First-principles data

intermediate formed when WH(O)F3 undergoes gas-phase ligand exchange with BH3 to yield WH2(O)F2 and BH2F, singlet, with both the old and the new bonds | ωB97X-V | boron–fluorine distance for the bond that the reaction forms: 1.46 Å | boron-fluorine bond order from Mayer analysis for the bond that the reaction forms: 0.75
the reactant complex of the gas-phase ligand exchange GaH2F + BH3 → GaH3 + BH2F, singlet | ωB97X-D3(BJ) | boron–fluorine distance for the bond that the reaction forms: 3.29 Å | boron-fluorine bond order from Mayer analysis for the bond that the reaction forms: 0.00